1. GaFe2Cl8 (space group Cm): r2SCAN+U+rVV10 other spins edge below the valence band top 0.52 eV, other spins edge above the conduction band bottom 1.77 eV
2. YCe2K3O6 (space group C2/m): HSE06 calculated band gap 2.83 eV
3. SnIn2LiBr5 (space group Cmc2_1): r2SCAN+rVV10 field gradient Vzz (Li) 0.035 ×10²¹ V/m², field gradient's asymmetry (Li) 0.61, quadrupole coupling size (Li) 0.034 MHz, highest NQR line (Li) 0.018 MHz, field gradient Vzz (Sn) -5.79 ×10²¹ V/m², field gradient's asymmetry (Sn) 0.41
4. Ga2AgS4 (space group P-42m): r2SCAN colour CIELAB (L*) 39, colour CIELAB (a*) 4, colour CIELAB (b*) -7, colour CIELAB (C*) 8